Computed values

DFT-PBEsol predicts that N atom adsorption on the (110) surface of ruthenium aluminide (Pm3̄m, No. 221) ((5 4 1̄) vicinal, unreconstructed, [11̄1] step direction, terrace width 10.9 Å, 1 N/10.3 Å of step, N at step with 1 Ru(terrace) + 1 Ru(edge) + 1 Ru(foot) + 1 Al(foot) neighbours) has a height relative to the unrelaxed step edge of -0.89 Å, a signed horizontal distance from the ideal, unrelaxed step edge (downhill positive) of 1.94 Å and a d_min(N-Ru) of 1.95 Å.
DFT-PBEsol predicts that N atom adsorption on the (111) surface of rhodium metal (Fm3̄m, No. 225) (non-reconstructed (332) vicinal, 12.3 Å terraces separated by close-packed type-B steps with triangular microfacets, N at the step in 1-fold coordination with edge Rh, N–N spacing 8.0 Å along the step) has a height relative to the unrelaxed step edge of 1.45 Å, a signed horizontal distance from the ideal, unrelaxed step edge (downhill positive) of 0.87 Å and a d_min(N-Rh) of 1.64 Å.
DFT-PBEsol gives a foreign Ag atom on the (111) crystal face of cobalt (Fm3̄m, No. 225) (surface: vicinal (332) (unreconstructed), step: B (close-packed, triangular microfacet), terrace width: 11.3 Å, line density: 1 Ag/7.3 Å of step, site: substitutional Ag_Co (top layer, step foot)) a height relative to the unrelaxed step edge of -1.80 Å, a signed horizontal distance from the ideal, unrelaxed step edge (downhill positive) of 0.83 Å and a d_min(Ag-Co) of 2.49 Å.
DFT-PBEsol gives a foreign W atom on the (111) crystal face of iridium (Fm3̄m, No. 225) (surface: vicinal (332) (unreconstructed), step: B (close-packed, triangular microfacet), terrace width: 12.5 Å, line density: 1 W/8.1 Å of step, site: substitutional W_Ir in the step edge) a height relative to the unrelaxed step edge of -0.12 Å, a signed horizontal distance from the ideal, unrelaxed step edge (downhill positive) of -0.16 Å and a d_min(W-Ir) of 2.52 Å.
DFT-PBEsol predicts that adsorbed atomic Br on the (0001) surface of Ru (P63/mmc) (unreconstructed, with the B step (close-packed, with a triangular microfacet), on the vicinal (01-19) surface with terraces 10.5 Å wide on average, between A and B steps in turn, one Br per 8.1 Å of step, with Br at the step, in an fcc hollow, bonded to 2 Ru of the step's edge and 1 Ru of the terrace) has a height relative to the unrelaxed step edge of 1.93 Å, a signed horizontal distance from the ideal, unrelaxed step edge (downhill positive) of -0.72 Å and a d_min(Br-Ru) of 2.55 Å.
DFT-PBEsol gives a foreign Ge atom on the (111) crystal face of copper (Fm3̄m, No. 225) (surface: unreconstructed (557), step type: A, terrace width: 12.4 Å, step length per Ge: 7.6 Å, substitution site: step-foot Cu (top layer)) a height relative to the unrelaxed step edge of -1.87 Å, a signed horizontal distance from the ideal, unrelaxed step edge (downhill positive) of 1.59 Å and a d_min(Ge-Cu) of 2.46 Å.
DFT-PBEsol gives Cl atom adsorption on the (110) surface of tungsten (Im3̄m, No. 229) (unreconstructed vicinal (5 4 1̄), [11̄1] step edges, 11.6 Å wide terraces, linear coverage of one Cl per 8.2 Å of step, step site with 2 terrace W and 1 edge W neighbours) a height relative to the unrelaxed step edge of 1.85 Å, a signed horizontal distance from the ideal, unrelaxed step edge (downhill positive) of -1.74 Å and a d_min(Cl-W) of 2.48 Å.